- ZrZn2Sb (space group I-4m2): r2SCAN meta-GGA resistivity times mean free path, ρλ (in the basal plane) 15.47 10⁻¹⁶ Ω m², resistivity times mean free path, ρλ (along c) 24.32 10⁻¹⁶ Ω m²
- NaK2F3 (space group I4/mmm, #139): PET-MAD-S 1.6 (machine-learned potential) bulk modulus 37 GPa
- Nb2W3 (space group R-3m, #166): DFT-LDA volume 16.0 Å³/atom
- pyrite-type SiN2: rev-vdW-DF2 theoretical band gap 5.22 eV
- ZnGa4P4S (space group R3m, #160): DFT-LDA hole mass (harmonic mean over directions) 0.226 m_e
- SrThF6 (space group Fm-3m, #225): HISS (remark: without LO-TO splitting) highest zone-center phonon frequency 567 cm-1
- La2Ni3Ge (space group P-6m2): r2SCAN meta-GGA density of states within about 0.2 eV of the Fermi level 0.653 states/eV per atom
- BaNiZn (space group P-6m2): DFT (PBEsol) (remark: without LO-TO splitting) highest zone-center phonon frequency 186 cm-1
- TiFeNiAl (space group F-43m, #216), +3% biaxial strain in the (001) plane: r2SCAN meta-GGA (remark: without LO-TO splitting) highest zone-center phonon frequency 353 cm-1
- AgTlI2 (space group I4/mcm, #140), at 2 GPa: HSE06 hybrid DFT lattice constant a 8.212 Å, lattice constant c 7.617 Å, density 7.320 g/cm³, mean distance to the nearest neighbour 3.033 Å, shortest distance from Tl to its first shell of neighbours 3.557 Å, longest distance from Tl to its first shell of neighbours 4.106 Å; vs expt.: AgTlI2 (tetragonal, I4/mcm) at ambient pressure: a = 8.34, c = 7.66 Å (powder)
- ZrSn2 (space group Fddd, #70): r2SCAN meta-GGA density of states within about 0.2 eV of the Fermi level 0.333 states/eV per atom, Drude plasma energy (mean over directions) 4.705 eV, resistivity times mean free path, ρλ (mean over directions) 18.00 10⁻¹⁶ Ω m²
- D022 VPt3, +0.75% uniaxial strain along [110]: r2SCAN+D3(BJ) density of states within about 0.2 eV of the Fermi level 0.757 states/eV per atom, mean Fermi velocity 3.968 10⁵ m/s, spin polarisation near the Fermi level 42.56 %, largest spin moment on one atom 1.291 μB, energy relative to the unstrained cell 1.008 meV/atom, uniaxial stress, positive in tension 2.756 GPa; vs expt.: unstrained VPt3 (phase not stated): ordered moment 1 μB (for V, 1.7 K, atomically ordered)
- Li2ThBr6 (space group P-31m, #162): DFT-LDA theoretical smallest direct gap 3.958 eV
- Pb4CdTe2Se3 (space group Cm): HSE06 hybrid DFT formation energy -0.52 eV/atom
- Nb7Au (space group P4/mmm, #123): MACE-MPA-0 (machine-learned potential) lowest optical phonon at the zone centre (negative if imaginary) 91.85 cm⁻¹
- SnGeSiO6 (space group P312, #149), -3% biaxial strain in the (0001) plane: HSE06 hybrid DFT lowest optical phonon at the zone centre (negative if imaginary) 230.2 cm⁻¹
- SrLu2S4 (space group Fd-3m): r2SCAN meta-GGA density 4.940 g/cm³, mean distance to the nearest neighbour 2.720 Å, lattice constant a 11.50 Å, mean distance from the S site to its 4 nearest neighbours 2.731 Å; vs expt.: SrLu2S4 (CaFe2O4 type, Pnma): density 5.84 g/cm³ (X-ray density)
- TaWGe2Si2 (space group C2/m, #12): r2SCAN+D3(BJ)+SOC formation energy -0.19 eV/atom
- ScZrRuPt (space group F-43m, #216), +1% biaxial strain in the (001) plane: BLYP volume 18.5 Å³/atom
- BiSbTe5 (space group Cm, #8), -2% uniaxial strain along [010]: PET-MAD-S 1.6+D3(BJ) (machine-learned potential) energy relative to the unstrained cell 2.016 meV/atom, uniaxial stress, positive in tension -0.886 GPa
- Nowotny–Juza LiCdAs: DFT (PBEsol) shear modulus (Hill average) 32.13 GPa, Young's modulus (Hill average) 80.08 GPa, elastic constant C11 89.06 GPa, elastic constant C12 34.38 GPa, elastic constant C44 35.78 GPa, Poisson's ratio (Hill average) 0.246
- Rb3ClI2 (space group P-3m1): r2SCAN meta-GGA mean electron effective mass 0.38 m_e
- barium hexafluorosilicate (space group Fm-3m, #225), +3% biaxial strain in the (001) plane: HISS theoretical band gap 9.83 eV
- Mg3Rh4Al (space group P4/mmm, #123): r2SCAN meta-GGA lattice constant a 3.044 Å, lattice constant c 12.36 Å, density 7.418 g/cm³, mean distance to the nearest neighbour 2.628 Å